Calculated properties

With r2SCAN meta-GGA, we obtain for MnRu5Ga4 (space group P4/mmm) a formation energy per atom of -0.3 eV per atom.

With r2SCAN meta-GGA, we obtain for the AlSc3O6(21-31) surface (space group R-3) a surface energy per unit area of 1.5 J/m2.

Calculations on ordered Mg0.25Cd0.75Te (space group I-42m) with r²SCAN+rVV10 yield a cell volume per atom of 34 Å³ per atom.

Calculations on NbRaO2N (space group P4/mmm) with HSE06 hybrid DFT yield a calculated VBM–CBM gap of 1.0 eV.

With r2SCAN meta-GGA, we obtain for In4GeSb2Te (space group I-42m) a crystal elongation from the Wulff construction of 1.05, a particle flatness (Wulff model) of 1, a Wulff area fraction of the main facet family of 56 %, a mean surface energy of the equilibrium morphology of 0.47 J/m2, an E_f of a 5 nm nanoparticle of -0.117 eV per atom and a Wadell sphericity of the Wulff polyhedron of 0.93.

Calculations on AuGdTe2 (space group P3m1) with HSE06 hybrid DFT yield a calculated VBM–CBM gap of 1.0 eV.

With r2SCAN meta-GGA, we obtain for the double perovskite IrMgLa2O6(100) surface a surface energy per unit area of 1.6 J/m2.

With r2SCAN meta-GGA, we obtain for interstitial O in Ca2Pt6Ge (space group C2/m) an O binding energy (one added atom) of 0.81 eV, a volume occupied by a single inserted O atom of 9.4 Å^3 and a net cell magnetic moment change ΔM for one added O atom of 0.00 μB.

Calculations on the Co2FeB(110) surface (space group Pnma) with RPBE yield a H adsorption energy (RPBE) of -0.57 eV, a S adsorption energy (RPBE) of -1.84 eV and a difference in energy of adsorption (H minus S) at the GGA-RPBE level of 1.27 eV.

Calculations on a Co atom occupying a Ga lattice site in CuAu-ordered In0.5Ga0.5Sb with the study of a defect (r²SCAN+rVV10, against HSE06's band edges) yield a defect formation energy at mid-gap under the most favorable growth conditions of 1.28 eV.

Calculations on Ag2PdF4 (space group I4/mmm) with r2SCAN meta-GGA yield a formation energy per atom of -1.2 eV per atom.

Calculations on BeZnSn2As4 (space group I-4) with HSEsol yield a calculated minimum direct band gap of 1.21 eV, a calculated band gap with SOC of 1.09 eV, a crystal density of 5.49 g cm⁻³ and an E_hull (compound itself excluded from the hull) of 6 meV atom⁻¹.

Calculations on the (201) surface of TiNb3C4 (space group Cmmm) with r2SCAN meta-GGA yield a surface energy per unit area of 1.6 J/m2.

With r2SCAN meta-GGA, we obtain for Sn3CaO4 (space group P-62c) a formation energy per atom of -1.8 eV per atom.

Calculations on CuMn4Ti5 (space group P4/mmm) with r2SCAN meta-GGA yield a formation energy per atom of -0.1 eV per atom.

With r²SCAN+rVV10, we obtain for CaN2H4 (space group P2_1/c) a net magnetic moment μ of 0.0 μB per atom.

With r²SCAN+rVV10, we obtain for RbRu2S2 (space group I4/mmm) a formation energy per atom of -0.7 eV per atom.

With HSE06 hybrid DFT, we obtain for ordered Sn0.25Ge0.25Si0.5 (space group I-42d) a calculated VBM–CBM gap of 1.0 eV.

With r2SCAN meta-GGA, we obtain for ordered NiGe0.75Si0.25 (space group P2_1/m) a crystal density of 7.71 g cm⁻³, an E_hull (compound itself excluded from the hull) of 21 meV atom⁻¹, a cohesive energy of the solid of 4.67 eV per atom and a N(E_F) of 0.27 per eV per atom.

With r2SCAN meta-GGA, we obtain for Rh5Ta2Ge (space group Pbam) a crystal density of 13.48 g cm⁻³, an E_hull (compound itself excluded from the hull) of 13 meV atom⁻¹, a cohesive energy of the solid of 6.49 eV per atom and a N(E_F) of 0.66 per eV per atom.

Calculations on NiHf4Ge4 (space group C2/m) with DFT (PBEsol) yield a bulk modulus B of 153 GPa.

Calculations on Ni2NdSi (space group Cmcm) with r2SCAN meta-GGA (remark: −0.86 eV on another face) yield a meta-GGA (r2SCAN) adsorption energy for *H of -0.633 eV.

Calculations on a Li interstitial defect in HgMg2Te3 (space group Cc) with the study of a defect (r²SCAN+rVV10, against HSE06's band edges) yield a defect formation energy at mid-gap under the most favorable growth conditions of 0.40 eV and an interstitial formation energy at mid-gap (elemental reference) of -1.21 eV.

Calculations on the Ga2ZnTi(111) surface (space group P4/mmm) with RPBE yield a H adsorption energy (RPBE) of -0.09 eV, a S adsorption energy (RPBE) of -1.48 eV and a difference in energy of adsorption (H minus S) at the GGA-RPBE level of 1.39 eV.

Calculations on the (11-21) surface of SnGe4O9 (space group P321) with r2SCAN meta-GGA yield a surface energy per unit area of 0.6 J/m2.

Calculations on Ni3CoSi8 (space group Pm-3m) with r2SCAN meta-GGA yield a calculated VBM–CBM gap of 0.0 eV.

Calculations on Rb4SnO3 (space group Pbca) with HSE06 hybrid DFT yield a calculated minimum direct band gap of 3.04 eV and a calculated band gap with SOC of 2.98 eV.

With r2SCAN meta-GGA, we obtain for langasite-type NbGa3Sr3Si2O14 a crystal density of 4.63 g cm⁻³, an E_hull (compound itself excluded from the hull) of -15 meV atom⁻¹ and a cohesive energy of the solid of 5.91 eV per atom. In experiments on it, the density is 4.65 g/cm³ (langasite type, single crystal, 298 K).

Calculations on the neutral Pt vacancy in Pt8Sc (space group I4/mmm) (Pt-rich limit) with DFT (PBEsol) yield a defect formation enthalpy ΔH_f of 1.2 eV.

Calculations on ZrBi16Lu15O48 (space group R3) with r2SCAN meta-GGA yield a formation energy per atom of -2.5 eV per atom.

With HSE06 hybrid DFT, we obtain for GaCd2CuSe4 (space group Pmn2_1) a calculated VBM–CBM gap of 1.3 eV.

Calculations on In5As3Se3 (space group Pmm2) with HSE06 hybrid DFT yield a calculated minimum direct band gap of 0.87 eV.